At the rev-vdW-DF2 level, an ordered monolayer of the thiol C10H5F17S (R-SH → RS* + ½ H2, R = 1H,1H,2H,2H-perfluorodecyl) on bare Cu(100) (3.16 molecules per nm², 1 per cell) (remark: this kind of calculation missed its lab check; without the metal adatoms that real thiolates bind) shows a z$_{max}$(molecules) − z$_{max}$(uncoated surface), excluding H atoms of 12.6 Å.